Computed values

r²SCAN+SOC gives Ca$_{2}$Rh$_{3}$Al (R-3m) a density of states within about 0.4 eV of the Fermi level of 0.595 states/eV per atom.
v2-sregTM predicts that YMnFeGe$_{2}$ (F222) has a density of states within about 0.4 eV of the Fermi level of 0.521 states/eV per atom, a spin polarisation near the Fermi level of -18.80 % and a largest spin moment on one atom of 2.425 μB.
DFT-PBEsol gives Pr substituting for La (4-fold site) in La4SbN2 (Cmcm) (12.5% Pr) a density of states within about 0.4 eV of the Fermi level of 0.960 states/eV per atom, a spin polarisation near the Fermi level of 35.19 %, a net spin moment of the cell of 2.486 μB and a largest spin moment on one atom of 2.028 μB.
DFT-PBEsol predicts that Ga substituting for As in Ni2As (Fm-3m) (12.5% Ga) has a density of states within about 0.4 eV of the Fermi level of 0.771 states/eV per atom.
r²SCAN+SOC gives HfRh$_{3}$Ge$_{2}$ (P6$_{3}$/mmc) a density of states within about 0.4 eV of the Fermi level of 0.304 states/eV per atom.
HSE06+D3(BJ) predicts that a Sb-on-Se substitution (SbSe) (next to 3 Hf) in HfZrSe$_{2}$Te$_{2}$ (P-3m1) (1 in every 16 substituted) has a density of states within about 0.4 eV of the Fermi level of 0.131 states/eV per atom.
DFT-PBEsol predicts that LiCd$_{3}$Ti$_{4}$Al$_{4}$Ga$_{4}$ (Fmm2) has a density of states within about 0.4 eV of the Fermi level of 0.371 states/eV per atom and an energy of mixing from CdTiAlGa and LiTiAlGa in the Pmm2 structure of 1.436 meV/atom.
DFT (LDA) predicts that Pb substituting for In in MgPd3In3 (R-3m) (1 in 12) has a density of states within about 0.4 eV of the Fermi level of 0.417 states/eV per atom.
DFT (LDA) gives a neutral Si interstitial in Si6C (R3m) (42-atom cell) a density of states within about 0.4 eV of the Fermi level of 0.154 states/eV per atom.
DFT-PBEsol gives Hf$_{3}$ZrN (Pm-3m) a density of states within about 0.4 eV of the Fermi level of 0.811 states/eV per atom, a shear modulus (Hill average) of 84.18 GPa, a Young's modulus (Hill average) of 213.7 GPa, an elastic constant C11 of 242.9 GPa, an elastic constant C12 of 110.1 GPa and an elastic constant C44 of 98.64 GPa.
DFT-PBEsol gives a neutral Mg vacancy (next to 6 Mg and 6 Sc) in Mg5Sc4 (I4/mmm) (27-atom cell) (remark: doubtful: the average over energy may be far from the value at the Fermi level itself, and can even change the other way) a density of states within about 0.4 eV of the Fermi level of 1.073 states/eV per atom.
DFT-PBEsol gives a neutral vacancy on the O sublattice (VO) in Ba$_{2}$IrO$_{4}$ (P4/mmm) (28-atom simulation cell) (remark: not the ground state) a density of states within about 0.4 eV of the Fermi level of 0.500 states/eV per atom, a spin polarisation near the Fermi level of -46.86 %, a net spin moment of the cell of 7.91 μB and a largest spin moment on one atom of 1.150 μB.
DFT-PBEsol gives Ag$_{4}$Al$_{7}$ (P1) a density of states within about 0.4 eV of the Fermi level of 0.308 states/eV per atom.
DFT-HSE06 predicts that a neutral vacancy on the Ga sublattice (VGa) in Zr$_{6}$AuGa (Pm-3) (32-atom simulation cell) has a density of states within about 0.4 eV of the Fermi level of 0.775 states/eV per atom.
DFT-PBEsol predicts that Co$_{2}$AgAl$_{3}$ (P4/mmm) has a density of states within about 0.4 eV of the Fermi level of 0.475 states/eV per atom, a shear modulus (Hill average) of 68.97 GPa, a Young's modulus (Hill average) of 179.5 GPa, an elastic constant C11 of 262.5 GPa, an elastic constant C12 of 90.58 GPa and an elastic constant C13 of 128.2 GPa.
r²SCAN+SOC predicts that Ge substituting for Ga in Hf2GaC (R3m) (1 in 7) has a density of states within about 0.4 eV of the Fermi level of 0.304 states/eV per atom.
OFR2 predicts that AuCu$_{5}$Sn$_{3}$Bi$_{3}$ (P3m1) has a density of states within about 0.4 eV of the Fermi level of 0.399 states/eV per atom.
DFT-HSE06 predicts that CaRhGe$_{2}$ (C2/m) has a density of states within about 0.4 eV of the Fermi level of 0.402 states/eV per atom.
TM predicts that RbAu$_{3}$Sn (R3m) has a density of states within about 0.4 eV of the Fermi level of 0.221 states/eV per atom.
DFT-HSE06 predicts that a neutral vacancy on the Ga sublattice (VGa) in Ti$_{3}$GaN$_{2}$ (P6$_{3}$/mmc) (48-atom simulation cell) has a density of states within about 0.4 eV of the Fermi level of 0.414 states/eV per atom.
v2-sregTM gives V$_{2}$NbMoS$_{8}$ (Imm2) a density of states within about 0.4 eV of the Fermi level of 0.420 states/eV per atom, a spin polarisation near the Fermi level of -18.30 % and a largest spin moment on one atom of 0.947 μB.
DFT-r2SCAN predicts that Ca substituting for Ba (17-fold site) in Ba3Ag8Ga3 (P-1) (1 in 6) has a density of states within about 0.4 eV of the Fermi level of 0.449 states/eV per atom.
SG4 gives Pt substituting for Pd (site 2 of 5) in Pd12AuSn3 (P4/mmm) (1 in 24) a density of states within about 0.4 eV of the Fermi level of 0.751 states/eV per atom.
SG4 predicts that MgLa$_{2}$Zn$_{4}$In$_{3}$ (C222) has a density of states within about 0.4 eV of the Fermi level of 0.403 states/eV per atom.